First-principles data

Formula	Space group	System	Functional	Total magnetic moment change ΔM upon vacancy formation [Bohr magnetons]
CuScGe	Pnma	neutral scandium vacancy defect (VSc)	r2SCAN	0.00
BiScCa	I4/mmm	neutral bismuth vacancy defect (VBi)	r2SCAN+rVV10	1.27
strontium tellurate	Pbcn	neutral oxygen vacancy defect (VO)	PBE0	0.00
Pt2NiCo	P4/mmm	neutral nickel vacancy defect (VNi)	r2SCAN	-0.73